{"compound": "Mo single atom on freestanding graphene with a one-hexagon pore whose 6 edge atoms are singly passivated by F", "method": "RPBE on r2SCAN+rVV10 geometries", "remark": "the same calculation in r2SCAN+rVV10 missed its lab check; a lower state that displaces an atom of the sheet isn't counted", "binding energy (at its deepest site, against the free atom, positive if bound) [eV]": 0.22, "energy relative to an adatom on the pristine sheet (at its deepest site) [eV]": -0.39}